With HSE06 defect energies with mass action, we obtain for WSe2, doped with 10^20.65 cm⁻³ Ta, grown at 1100 °C with anion share 0.3 and 10^−3.5 bar of hydrogen, annealed at 425 °C a common logarithm of the number of holes per cubic centimeter of 20.65, a decimal logarithm of the solubility in atoms per cubic centimetre of 20.99 and a dopant chemical potential relative to saturation of -0.232 eV.

With VASP (PBEsol with hybrid band edges), we obtain for SnS:Na ([Na] = 10^20.3 cm⁻³, growth temperature 700 °C, anion share 1) a common logarithm of the number of holes per cubic centimeter of 20.31, an acceptor ionization energy of 0.00140 eV, a decimal logarithm of the solubility in atoms per cubic centimetre of 20.55 and a dopant chemical potential relative to saturation of -0.135 eV.